DFT results

- tetragonal CaAgCuSi2 (100) surface (No. 119), 8.2 Å film: HSE06 hybrid DFT N(E) within ~0.2 eV of E_F 0.250 states/eV per atom
- orthorhombic MgNb2S4 (100) surface (No. 58), 8.6 Å film: DFT (PBEsol) surface energy γ 1.63 J m-2